First-principles data

LDA predicts that L12 NbRu3 (space group Pm-3m) has a V/N of 14.1 Å³ per atom.
optPBE-vdW predicts that Y3ZnIn2Al3 (space group P-62m, No. 189) has a density of states within about 0.2 eV of the Fermi energy of 0.442 states/eV per atom.